First-principles data

Compound & Symmetry & Functional & Result \\
\hline
TlAlMo$_{2}$O$_{8}$ & P-3m1 & r2SCAN & static dielectric constant 9 \\
KBaIr4Sb4 & Cmmm & phonons alone in r²SCAN, at 300 K & mean free path of electrons at 300 K in r2SCAN 4.5 nm \\